Calculated properties

cubic Rb2CrF6 (Fm-3m) was studied in r2SCAN+U, where its number of 4p electrons per rubidium atom in filled states equals 6.0, its centre of gravity of the occupied Rb 4p states with respect to the top of the valence band equals -7.91 eV, its number of 3d electrons per chromium atom in filled states equals 3.7, its centre of gravity of the occupied Cr 3d states with respect to the top of the valence band equals -3.25 eV, its number of 2p electrons per fluorine atom in filled states equals 5.6 and its centre of gravity of the occupied F 2p states with respect to the top of the valence band equals -2.87 eV. Within r2SCAN, hexagonal ZrPd3Au3 (P63/m) is found to have a number of 4d electrons per zirconium atom in filled states of 3.0, an occupied Zr 4d band centre relative to EF of -3.45 eV, a number of 4d electrons per palladium atom in filled states of 9.4, an occupied Pd 4d band centre relative to EF of -2.59 eV, a number of 5d electrons per gold atom in filled states of 9.6 and an occupied Au 5d band centre relative to EF of -5.06 eV. rhombohedral La8GeSe4S3 (R-3m) was studied in r2SCAN+rVV10, where its number of 5d electrons per lanthanum atom in filled states equals 2.1, its number of 4f electrons per lanthanum atom in filled states equals 0.2, its occupied La 4f band centre relative to EF equals -2.34 eV, its number of 4s electrons per germanium atom in filled states equals 1.3, its occupied Ge 4s band centre relative to EF equals -7.93 eV and its number of 4p electrons per germanium atom in filled states equals 2.9. Within r2SCAN, orthorhombic CaLaCuSi3 (Fmmm) is found to have a number of 3p electrons per silicon atom in filled states of 3.2 and an occupied Si 3p band centre relative to EF of -3.19 eV. monoclinic stannous fluoride was studied in r2SCAN, where its number of 5s electrons per tin atom in filled states equals 1.7, its centre of gravity of the occupied Sn 5s states with respect to the top of the valence band equals -3.49 eV, its number of 5p electrons per tin atom in filled states equals 0.9, its centre of gravity of the occupied Sn 5p states with respect to the top of the valence band equals -3.66 eV, its number of 2p electrons per fluorine atom in filled states equals 5.6 and its centre of gravity of the occupied F 2p states with respect to the top of the valence band equals -4.38 eV. Within r2SCAN, tetragonal Ba2Pt4Zn3Ga (P-4m2) is found to have a number of 4s electrons per gallium atom in filled states of 1.5, an occupied Ga 4s band centre relative to EF of -6.32 eV, a number of 4p electrons per gallium atom in filled states of 2.4 and an occupied Ga 4p band centre relative to EF of -3.47 eV. RbGaAl2I8 (P-3) was studied in r2SCAN+rVV10, where its number of 5p electrons per iodine atom in filled states equals 5.3 and its centre of gravity of the occupied I 5p states with respect to the top of the valence band equals -1.98 eV. Within r2SCAN, Mo2C (Pbcn) is found to have a number of 4d electrons per molybdenum atom in filled states of 5.1, an occupied Mo 4d band centre relative to EF of -3.42 eV, a number of 2p electrons per carbon atom in filled states of 3.2 and an occupied C 2p band centre relative to EF of -5.48 eV. CdSbAt (P21/m) was studied in r2SCAN+rVV10, where its number of 4d electrons per cadmium atom in filled states equals 10, its centre of gravity of the occupied Cd 4d states with respect to the top of the valence band equals -8.96 eV, its number of 5s electrons per antimony atom in filled states equals 1.8, its centre of gravity of the occupied Sb 5s states with respect to the top of the valence band equals -9.53 eV, its number of 5p electrons per antimony atom in filled states equals 3.6 and its centre of gravity of the occupied Sb 5p states with respect to the top of the valence band equals -2.83 eV. Rb2NaIrO6 (Fm-3m) was studied in r2SCAN, where its number of 4p electrons per rubidium atom in filled states equals 5.9, its centre of gravity of the occupied Rb 4p states with respect to the top of the valence band equals -8.60 eV, its number of 5d electrons per iridium atom in filled states equals 5.4, its centre of gravity of the occupied Ir 5d states with respect to the top of the valence band equals -6.17 eV, its number of 2p electrons per oxygen atom in filled states equals 4.8 and its centre of gravity of the occupied O 2p states with respect to the top of the valence band equals -1.87 eV. Na2NiOsO6 (P21/c) was studied in r2SCAN+U, where its number of 3d electrons per nickel atom in filled states equals 8.1, its centre of gravity of the occupied Ni 3d states with respect to the top of the valence band equals -2.73 eV, its number of 5d electrons per osmium atom in filled states equals 4.7, its centre of gravity of the occupied Os 5d states with respect to the top of the valence band equals -5.96 eV, its number of 2p electrons per oxygen atom in filled states equals 4.9 and its centre of gravity of the occupied O 2p states with respect to the top of the valence band equals -2.60 eV. Within r2SCAN, monoclinic KBiP2S6 (P21) is found to have a number of 3p electrons per potassium atom in filled states of 6.0, a centre of gravity of the occupied K 3p states with respect to the top of the valence band of -12.54 eV, a number of 6s electrons per bismuth atom in filled states of 2.0, a centre of gravity of the occupied Bi 6s states with respect to the top of the valence band of -9.92 eV, a number of 6p electrons per bismuth atom in filled states of 2.1 and a number of 3p electrons per phosphorus atom in filled states of 2.9. Au2Bi (Fd-3m) was studied in r2SCAN, where its number of 5d electrons per gold atom in filled states equals 9.7, its occupied Au 5d band centre relative to EF equals -4.33 eV, its number of 6s electrons per bismuth atom in filled states equals 2.0, its occupied Bi 6s band centre relative to EF equals -10.91 eV, its number of 6p electrons per bismuth atom in filled states equals 3.1 and its occupied Bi 6p band centre relative to EF equals -3.33 eV. Within r2SCAN, trigonal CeAl2Ge2 (P-3m1) is found to have a number of 5d electrons per cerium atom in filled states of 2.1, an occupied Ce 5d band centre relative to EF of -2.85 eV, a number of 4f electrons per cerium atom in filled states of 1.2, an occupied Ce 4f band centre relative to EF of -0.55 eV, a number of 3p electrons per aluminum atom in filled states of 1.8 and an occupied Al 3p band centre relative to EF of -4.82 eV. Within r2SCAN+U, CsBaNpO4 (I4mm) is found to have a number of 5f electrons per neptunium atom in filled states of 3.7, a centre of gravity of the occupied Np 5f states with respect to the top of the valence band of -1.96 eV, a number of 2p electrons per oxygen atom in filled states of 4.8 and a centre of gravity of the occupied O 2p states with respect to the top of the valence band of -3.21 eV. Within r2SCAN, hexagonal Dy3CuGeS7 (P63) is found to have a number of 5d electrons per dysprosium atom in filled states of 1.8, a number of 3d electrons per copper atom in filled states of 9.7, a centre of gravity of the occupied Cu 3d states with respect to the top of the valence band of -1.80 eV, a number of 4s electrons per germanium atom in filled states of 1.2, a centre of gravity of the occupied Ge 4s states with respect to the top of the valence band of -10.41 eV and a number of 4p electrons per germanium atom in filled states of 2.2. hexagonal Tb3FeGaS7 (P63) was studied in r2SCAN, where its number of 3p electrons per sulfur atom in filled states equals 4.7 and its centre of gravity of the occupied S 3p states with respect to the top of the valence band equals -3.28 eV. monoclinic C8H14N2O5 (Cc) was studied in r2SCAN+rVV10, where its number of 2p electrons per carbon atom in filled states equals 2.5, its centre of gravity of the occupied C 2p states with respect to the top of the valence band equals -5.29 eV, its number of 1s electrons per hydrogen atom in filled states equals 0.6, its centre of gravity of the occupied H 1s states with respect to the top of the valence band equals -5.78 eV, its number of 2p electrons per oxygen atom in filled states equals 4.7 and its centre of gravity of the occupied O 2p states with respect to the top of the valence band equals -4.09 eV. Y3MgIn4Te8 (R-3m) was studied in r2SCAN+rVV10, where its number of 5p electrons per tellurium atom in filled states equals 4.6 and its occupied Te 5p band centre relative to EF equals -2.54 eV. monoclinic Y4SbAs2Se (P2/m) was studied in r2SCAN+rVV10, where its number of 4d electrons per yttrium atom in filled states equals 2.0, its number of 5s electrons per antimony atom in filled states equals 1.5, its occupied Sb 5s band centre relative to EF equals -9.74 eV, its number of 5p electrons per antimony atom in filled states equals 3.9, its occupied Sb 5p band centre relative to EF equals -2.75 eV and its number of 4s electrons per arsenic atom in filled states equals 1.5. monoclinic Zn2MnO3 (Cc) was studied in r2SCAN+U, where its number of 3d electrons per zinc atom in filled states equals 9.9, its centre of gravity of the occupied Zn 3d states with respect to the top of the valence band equals -5.19 eV, its number of 3d electrons per manganese atom in filled states equals 5.2, its centre of gravity of the occupied Mn 3d states with respect to the top of the valence band equals -2.22 eV, its number of 2p electrons per oxygen atom in filled states equals 5.4 and its centre of gravity of the occupied O 2p states with respect to the top of the valence band equals -3.59 eV. Within r2SCAN, ZnGa2Se2S2 (P1) is found to have a number of 3d electrons per zinc atom in filled states of 10, a centre of gravity of the occupied Zn 3d states with respect to the top of the valence band of -6.27 eV, a number of 4s electrons per gallium atom in filled states of 1.0, a centre of gravity of the occupied Ga 4s states with respect to the top of the valence band of -7.31 eV, a number of 4p electrons per gallium atom in filled states of 1.7 and a number of 4p electrons per selenium atom in filled states of 4.6. NaFe(SO4)F·2H2O (P21/m) was studied in r2SCAN+U, where its number of 3d electrons per iron atom in filled states equals 6.2, its centre of gravity of the occupied Fe 3d states with respect to the top of the valence band equals -3.18 eV, its number of 1s electrons per hydrogen atom in filled states equals 0.4, its centre of gravity of the occupied H 1s states with respect to the top of the valence band equals -9.11 eV, its number of 3p electrons per sulfur atom in filled states equals 1.2 and its centre of gravity of the occupied S 3p states with respect to the top of the valence band equals -7.76 eV. Within r2SCAN, orthorhombic Y4IrGa3 (Pmm2) is found to have a number of 4d electrons per yttrium atom in filled states of 1.9, an occupied Y 4d band centre relative to EF of -1.85 eV, a number of 5d electrons per iridium atom in filled states of 8.1, an occupied Ir 5d band centre relative to EF of -2.59 eV, a number of 4s electrons per gallium atom in filled states of 1.1 and an occupied Ga 4s band centre relative to EF of -6.44 eV. triclinic CrW2TeO12 (P1) was studied in r2SCAN, where its number of 5p electrons per tellurium atom in filled states equals 1.2, its centre of gravity of the occupied Te 5p states with respect to the top of the valence band equals -6.00 eV, its number of 2p electrons per oxygen atom in filled states equals 4.8 and its centre of gravity of the occupied O 2p states with respect to the top of the valence band equals -2.49 eV. orthorhombic Ni2Zn (Pnma) was studied in r2SCAN, where its number of 3d electrons per nickel atom in filled states equals 9.0, its occupied Ni 3d band centre relative to EF equals -1.73 eV, its number of 3d electrons per zinc atom in filled states equals 10 and its occupied Zn 3d band centre relative to EF equals -7.35 eV. BaLaAlTe4 (P21/m) was studied in r2SCAN+rVV10, where its number of 5s electrons per tellurium atom in filled states equals 1.7, its centre of gravity of the occupied Te 5s states with respect to the top of the valence band equals -10.74 eV, its number of 5p electrons per tellurium atom in filled states equals 4.7 and its centre of gravity of the occupied Te 5p states with respect to the top of the valence band equals -2.19 eV. MgNiPtIn (F-43m) was studied in r2SCAN, where its number of 5p electrons per indium atom in filled states equals 2.7 and its occupied In 5p band centre relative to EF equals -3.76 eV. AuSbS2 (R-3m) was studied in r2SCAN+rVV10, where its number of 5d electrons per gold atom in filled states equals 9.5, its centre of gravity of the occupied Au 5d states with respect to the top of the valence band equals -3.36 eV, its number of 5s electrons per antimony atom in filled states equals 2.0, its centre of gravity of the occupied Sb 5s states with respect to the top of the valence band equals -8.31 eV, its number of 5p electrons per antimony atom in filled states equals 2.2 and its number of 3p electrons per sulfur atom in filled states equals 4.7. Within r2SCAN, La4Rh (I41/amd) is found to have a number of 5d electrons per lanthanum atom in filled states of 2.1, an occupied La 5d band centre relative to EF of -1.23 eV, a number of 4f electrons per lanthanum atom in filled states of 0.1, an occupied La 4f band centre relative to EF of -1.55 eV, a number of 4d electrons per rhodium atom in filled states of 8.2 and an occupied Rh 4d band centre relative to EF of -3.04 eV. Within r2SCAN+rVV10, rhombohedral Ca2IrB (R3m) is found to have a number of 5d electrons per iridium atom in filled states of 8.1, an occupied Ir 5d band centre relative to EF of -3.53 eV, a number of 2p electrons per boron atom in filled states of 2.7 and an occupied B 2p band centre relative to EF of -4.09 eV. Ag2NiCr3Se8 (R-3m) was studied in r2SCAN, where its number of 4p electrons per selenium atom in filled states equals 4.6 and its occupied Se 4p band centre relative to EF equals -3.04 eV.